Simulation summary

According to DFT-r2SCAN, tetragonal vanadium dihydride (I4/mmm) has a G of 65 GPa and a modulus of elasticity in tension of 166 GPa.
At the r2SCAN+rVV10 level, orthorhombic AsIrZr (Pnma) shows a G of 93 GPa and a modulus of elasticity in tension of 243 GPa.
According to DFT-PBEsol, triclinic Mg$_{3}$MoN$_{4}$ (P$\bar{1}$) has a G of 112 GPa and a modulus of elasticity in tension of 268 GPa.
At the DFT-r2SCAN level, monoclinic AsInN$_{4}$Zn$_{2}$ (Pc) shows a G of 78 GPa and a modulus of elasticity in tension of 201 GPa.
At the DFT-r2SCAN level, orthorhombic LiMoS$_{4}$Ti (Imma) shows a G of 23 GPa and a modulus of elasticity in tension of 61 GPa.
According to DFT-r2SCAN, Zn3(BO3)2 (R-3c) has a G of 28 GPa and a modulus of elasticity in tension of 78 GPa.
At the r2SCAN+U level, triclinic Ca$_{2}$CuLiNi$_{6}$O$_{16}$ (P1) shows a G of 47 GPa and a modulus of elasticity in tension of 119 GPa.
According to r2SCAN+U, orthorhombic vanadium dioxide (Pmn2$_{1}$) has a G of 95 GPa and a modulus of elasticity in tension of 251 GPa.
According to r2SCAN+U, Mo5O12 (Pbcn) has a G of 25 GPa and a modulus of elasticity in tension of 63 GPa.
At the DFT-r2SCAN level, C15 HoRh$_{2}$ shows a G of 68 GPa and a modulus of elasticity in tension of 180 GPa.
At the r2SCAN+U level, monoclinic iron trifluoride (C2) shows a G of 29 GPa and a modulus of elasticity in tension of 61 GPa.
At the DFT-r2SCAN level, rhombohedral GeSc$_{2}$Te (R$\bar{3}$m) shows a G of 45 GPa and a modulus of elasticity in tension of 113 GPa.
At the DFT-r2SCAN level, Fe6CoPt (P4/mmm) shows a G of 94 GPa and a modulus of elasticity in tension of 243 GPa.
According to r2SCAN+rVV10, NaMoGeP3 (P3m1) has a G of 40 GPa and a modulus of elasticity in tension of 101 GPa.
According to DFT-r2SCAN, orthorhombic As$_{4}$GeHgIn$_{2}$ (Pmn2$_{1}$) has a G of 29 GPa and a modulus of elasticity in tension of 75 GPa.
According to r2SCAN+U, monoclinic CsFeO$_{2}$ (P2$_{1}$/c) has a G of 20 GPa and a modulus of elasticity in tension of 52 GPa.
According to r2SCAN+rVV10, monoclinic BiIn$_{3}$Te (P2$_{1}$/m) has a G of 16 GPa and a modulus of elasticity in tension of 38 GPa.
At the r2SCAN+rVV10 level, triclinic Pb$_{3}$S$_{8}$Sn$_{2}$Yb (P1) shows a G of 16 GPa and a modulus of elasticity in tension of 41 GPa.
At the DFT-r2SCAN level, orthorhombic InNiPt$_{2}$ (Cmcm) shows a G of 53 GPa and a modulus of elasticity in tension of 146 GPa.
According to DFT-r2SCAN, cubic RhSbTe (P2$_{1}$3) has a G of 73 GPa and a modulus of elasticity in tension of 180 GPa.
According to DFT-r2SCAN, orthorhombic Cr$_{2}$Ge$_{2}$TiZr (Pmc2$_{1}$) has a G of 77 GPa and a modulus of elasticity in tension of 190 GPa.
At the DFT-r2SCAN level, tetragonal CrRh$_{2}$Ru$_{2}$ (I4/mmm) shows a G of 163 GPa and a modulus of elasticity in tension of 402 GPa.
According to DFT-r2SCAN, Mn3ReN4 (P-43m) has a G of 44 GPa and a modulus of elasticity in tension of 117 GPa.
According to DFT-r2SCAN, orthorhombic AsCoGaNi (Pmn2$_{1}$) has a G of 73 GPa and a modulus of elasticity in tension of 188 GPa.